Simulation summary

crystal; space group; system; theory; remark; result
cubic tantalum(IV) carbide (TaC); Fm-3m; single additional Sn atom, occupying a C site after displacing its C atom; r2SCAN meta-GGA; -; "q_Bader(Sn) -0.27 e; μ(Sn) 0 μ_B; relaxation volume 29.4 Å3; nearest Sn–C separation 2.07 Å; nearest Sn–Ta separation 2.54 Å"
hexagonal tantalum diboride (TaB2); P6/mmm; Sn_B; r2SCAN meta-GGA; -; "q_Bader(Sn) -0.37 e; μ(Sn) 0 μ_B; relaxation volume 21.6 Å3; nearest Sn–B separation 2.09 Å; nearest Sn–Ta separation 2.65 Å"
zinc-blende CdTe; F-43m; Sn on Cd's site, charge +2, atom: Sn with 4 Te at 2.81 Å, part of the defect; r2SCAN meta-GGA; -; ground-state q_Bader(Sn) 0.82 e
Ge(100)-(2×1), with one H on each dimer atom; -; "Sn atom (in C6H18N3Sn; bonded to 3 N, and to Ge of the surface) of the adsorbed product of the step Ge-H* + Sn(NMe2)4 → Ge-Sn(NMe2)3* + HNMe2, coverage 0.78 per nm²"; r2SCAN on r2SCAN+rVV10 geometries; the product may have lower forms; "Bader atomic charge q(Sn) in the electronic ground state 1.64 e; QTAIM charge of Sn in the presence of the core hole, including the hole's charge 1.71 e; adsorbate Bader electron gain in the core-hole state (overstates charge transfer) 0.49"